Simulation summary

Calculations on Zn2Au10Ga9Sb9 (space group P3) (far pair) with PET-MAD-S 1.6 (machine-learned potential) yield an energy of the pair relative to the two isolated defects of -0.147 eV. Calculations on triclinic LiPb5Cd2Te8 (space group P1, triclinic) (widely separated impurity pair) with PBEsol (remark: doubtful) yield an energy of the pair relative to the two isolated defects of -0.033 eV. With r²SCAN, we obtain for Hf9Zr13Ta2N24 (space group P31m) (middle pair) (remark: doubtful: the reference from which the result counts may be unsound) an energy of the pair relative to the two isolated defects of -0.034 eV. Calculations on triclinic Cd4GaP7 (space group P1, triclinic) (widely separated impurity pair) with optB86b-vdW (remark: doubtful: it includes the strain energy of another functional's geometry) yield an energy of the pair relative to the two isolated defects of -0.273 eV. With SOGGA11, we obtain for Na6P2SbSe7 (space group R3m) (far pair) (remark: doubtful: it includes the strain energy of another functional's geometry) an energy of the pair relative to the two isolated defects of -0.310 eV. Calculations on triclinic Zn8CdSe9 (space group P1, triclinic) (widely separated impurity pair) with SCAN+rVV10 (remark: doubtful: it includes the strain energy of another functional's geometry) yield an energy of the pair relative to the two isolated defects of -0.008 eV. Calculations on Zr6V5BiC2 (space group R3m) (far pair) with TM (remark: doubtful: it includes the strain energy of another functional's geometry) yield an energy of the pair relative to the two isolated defects of 0.370 eV. Calculations on Co2S25 (space group P1) (middle pair) with r²SCAN+rVV10 (remark: doubtful: it includes the strain energy of another functional's geometry) yield an energy of the pair relative to the two isolated defects of -1.623 eV. With Stillinger-Weber (force field), we obtain for triclinic ordered Hg0.25Zn0.75Se0.625S0.125Te0.25 (space group P1, triclinic) (small pair separation) an energy of the pair relative to the two isolated defects of -0.085 eV. Calculations on Ta4PdIr11 (space group Ama2) (far pair) with r²SCAN+SOC (remark: doubtful: it includes the strain energy of another functional's geometry) yield an energy of the pair relative to the two isolated defects of 0.013 eV. With SevenNet-0 (machine-learned potential), we obtain for monoclinic In6Ga6PN9As2 (space group Pm, monoclinic) (small pair separation) an energy of the pair relative to the two isolated defects of -0.427 eV. Calculations on tetragonal CdIn5Al2Sb8 (space group P-4, tetragonal) (middle pair) with r²SCAN (remark: doubtful) yield an energy of the pair relative to the two isolated defects of 0.117 eV. With r²SCAN+D3(BJ)-ATM+SOC, we obtain for triclinic ScCu5Ga6Si (space group P1, triclinic) (widely separated impurity pair) (remark: doubtful: it includes the strain energy of another functional's geometry) an energy of the pair relative to the two isolated defects of -0.047 eV. Calculations on Mg3Pb12Te2S10Se3 (space group P1) (far pair) with r²SCAN yield an energy of the pair relative to the two isolated defects of -0.015 eV. With r²SCAN+SOC, we obtain for IrPt11Ag4 (space group Amm2) (close pair) (remark: doubtful: it includes the strain energy of another functional's geometry) an energy of the pair relative to the two isolated defects of -0.080 eV. With PET-OMAD-S (machine-learned potential), we obtain for V7PbAl4C4 (space group Cm) (far pair) an energy of the pair relative to the two isolated defects of -0.453 eV. With PBEsol, we obtain for Al5B20C2N23 (space group P1) (middle pair) (remark: doubtful: the cell isn't fully relaxed) an energy of the pair relative to the two isolated defects of -0.926 eV. With HSE06, we obtain for monoclinic Na8SbSe7 (space group Cm, monoclinic) (middle pair) (remark: doubtful: it includes the strain energy of another functional's geometry) an energy of the pair relative to the two isolated defects of -0.977 eV. With r²SCAN, we obtain for triclinic ordered Y2Ru3Si0.5Ge4.5 (space group P1, triclinic) (middle pair) (remark: doubtful: the reference from which the result counts may be unsound) an energy of the pair relative to the two isolated defects of -0.043 eV. Calculations on trigonal MnIr5Sn6 (space group P-31m, trigonal) (middle pair) with LDA (remark: doubtful: it includes the strain energy of another functional's geometry) yield an energy of the pair relative to the two isolated defects of -0.387 eV. With PET-OMat-S (machine-learned potential), we obtain for Ti9Fe2Au16 (space group C2/m) (far pair) an energy of the pair relative to the two isolated defects of 0.281 eV. With PBEsol, we obtain for triclinic Ca5H5BrCl9 (space group P1, triclinic) (middle pair) an energy of the pair relative to the two isolated defects of 0.000 eV. With SevenNet-l3i5 (machine-learned potential), we obtain for orthorhombic Pd4CrCu11 (space group Ama2, orthorhombic) (widely separated impurity pair) an energy of the pair relative to the two isolated defects of 0.065 eV. With r²SCAN, we obtain for monoclinic ZnIn6P5As2 (space group C2, monoclinic) (widely separated impurity pair) an energy of the pair relative to the two isolated defects of 0.061 eV. With SevenNet-l3i5 (machine-learned potential), we obtain for triclinic Cs6Li9S2Br13 (space group P1, triclinic) (middle pair) an energy of the pair relative to the two isolated defects of -1.010 eV. With HSEsol, we obtain for orthorhombic Mn3Ir2Pt10Ga (space group Pmm2, orthorhombic) (widely separated impurity pair) (remark: doubtful: it includes the strain energy of another functional's geometry) an energy of the pair relative to the two isolated defects of 0.147 eV. Calculations on orthorhombic Sc2Mo2Cr7Co (space group Cmm2, orthorhombic) (small pair separation) with HSEsol (remark: doubtful: it includes the strain energy of another functional's geometry) yield an energy of the pair relative to the two isolated defects of -0.268 eV. Calculations on monoclinic Ti11PbAl4O2 (space group Pm, monoclinic) (widely separated impurity pair) with HSE06 (remark: doubtful: it includes the strain energy of another functional's geometry) yield an energy of the pair relative to the two isolated defects of -0.559 eV. Calculations on triclinic Mg2Cu4Si2S2SbTe5 (space group P1, triclinic) (middle pair) with HSE06 (remark: doubtful: it includes the strain energy of another functional's geometry) yield an energy of the pair relative to the two isolated defects of -0.321 eV. Calculations on monoclinic Y4Zn2Ge2AsN7 (space group Pm, monoclinic) (widely separated impurity pair) with r²SCAN-L (remark: doubtful: it includes the strain energy of another functional's geometry) yield an energy of the pair relative to the two isolated defects of 1.109 eV. Calculations on Ir7SbSi10 (space group Pm) (middle pair) with HSE06 (remark: doubtful: it includes the strain energy of another functional's geometry) yield an energy of the pair relative to the two isolated defects of -0.717 eV. Calculations on orthorhombic Co8Al7W (space group Cmmm, orthorhombic) (middle pair) with CHGNet 0.3.0 (machine-learned potential) yield an energy of the pair relative to the two isolated defects of 0.029 eV.